Computed values

Calculations on Ruddlesden-Popper Sr3Fe2O6 (I4/mmm) with r2SCAN+U yield an average linear thermal expansion coefficient at 300 K from r2SCAN+U in the full quasi-harmonic approximation of 12.6 ppm/K and a degree of cancellation of the positive thermal expansivity contribution by negative-γ phonon modes at T = 300 K (Hubbard-corrected r2SCAN) of 0.00 %. In experiments on Sr3Fe2O6 (I4/mmm), the linear thermal expansion coefficient is 20 10⁻⁶/K (Ruddlesden-Popper, 298 to 1173 K, oxygen-excess).